Within DFT-r2SCAN, Sr5(BO3)3F (Pnma) is found to have a slope of Eg versus pressure of 92.1 meV/GPa, a calculated band-gap deformation potential dE_g/d ln V of -6.45 eV, a calculated change in the smallest direct energy gap per unit volumetric strain of -6.50 eV and a K of 70.0 GPa.
Within DFT-r2SCAN, orthorhombic La3TcO7 (Cmcm) is found to have a conduction-band density-of-states effective mass of 6.6 m_e, an electron effective density of states (Nc) at 300 K of 4.2e+20 per cm³, an energy difference from the first conduction band to the next with the same spin of 0.73 eV, a hole effective mass mh* of 5.4 m_e, a hole density-of-states effective mass of 5.6 m_e and an effective density of states in the valence band at 300 K of 3.3e+20 per cm³.
Within DFT-r2SCAN, orthorhombic Sr2Rh4Bi3 (Cmce) is found to have a free-carrier plasma energy without interband screening of 2.76 eV, a minimum Drude plasma frequency over polarization directions of 2.43 eV, a lowest volume plasmon energy Ep of 13.12 eV, a Q_LSP (−ε′/ε″) at 633 nm of 0.20, a solar-weighted absorptance of an optically thick sample of 43 % and a daylight transmittance of a 10 nm film of 35 %.
Within r2SCAN+rVV10, monoclinic BiGaTe (Pm) is found to have a hole effective mass along a direction 10° from [10−1] of 0.35 m_e, an effective mass of holes in the b direction of 0.79 m_e and a hole effective mass along a direction 16° from [101] of 1.7 m_e.
Fe4Pd5Pt2 (C2/m) was studied in DFT-r2SCAN, where its plasma energy equals 4.74 eV, its r.m.s. Fermi speed equals 4.51 ×10⁵ m/s, its ρ0λ product equals 12.7 ×10⁻¹⁶ Ω m², its lowest Drude plasma frequency equals 4.45 eV, its maximum plasma energy ħω_p equals 4.96 eV and its ρ0λ along the best axis equals 11.3 ×10⁻¹⁶ Ω m².
monoclinic Tl2Cu3RhF12 (C2/m) was studied in r2SCAN+U, where its ΔHf equals -1.89 eV/atom.
Ba2AgNpS5 (Cmc21) was studied in r2SCAN+rVV10, where its nearest-neighbour Ag–S distance equals 2.45 Å, its nearest-neighbour Np–S distance equals 2.52 Å and its nearest-neighbour Ba–S distance equals 3.03 Å.
Within DFT-HSE06, monoclinic LaAgTe2 (P2/m) is found to have a calculated electronic band gap of 1.44 eV.